Computed values

At the PET-OMat-S (machine-learned potential) level, trigonal InAg (space group P3m1, no. 156) (uniaxial strain ε = +0.8% along [0001]) shows a volume of 21.9 Å³ per atom. At the PBEsol level, orthorhombic SnGe₂N₄ (space group Imma, no. 74) shows a volume of 11.0 Å³ per atom.